DFT results

Q: What does HSEsol give for Bi-IV (uniaxial [010] strain of -2%)?
A: The calculated band gap is 0.00 eV.
Experiment gives Bi (phase not stated) a band gap of 0.8 eV (monolayer, planar honeycomb bonded to SiC(0001), topologically nontrivial gap).

Q: What does HSE06@PBE give for TlInSe2 in I4/mcm, #140 (at the lattice parameters of TlInTe2)?
A: The calculated band gap is 1.56 eV.
Experimentally, TlInSe2 (TlSe type, I4/mcm) has a smallest direct gap of 1.36 eV (single crystal, forbidden direct transition, extrapolated to zero pressure, optical absorption).

Q: What does rVV10 give for Ba2CdZnO2S2 in P3m1, #156?
A: The calculated band gap is 1.84 eV.

Task: estimate the revPBE0 result for BaSrZr2As4O16 in C2/m, #12 (applied [010]–[001] shear of +3.6%).
Answer: calculated band gap 6.31 eV